DFT results

CoCs2SiO4 (Cmc2_1, orthorhombic) | DFT-HSE06 | calculated band gap 4.3 eV